First-principles data

## MnCrAl$_2$O$_4$Cl$_4$ (space group Fmm2, orthorhombic), freestanding sheet, 1 ML
r2SCAN+rVV10 results
remark: doubtful
EA: 6.0 eV